Task: estimate the HSE06@PBE result for tetragonal F2 Na1 Rb1 (space group P4/mmm).
Answer: calculated smallest direct gap 7.092 eV

Q: What does DFT-PBEsol give for the (110) facet of B3 BeTe (film thickness 9.9 Å)?
A: The surface energy is 0.53 J/m2.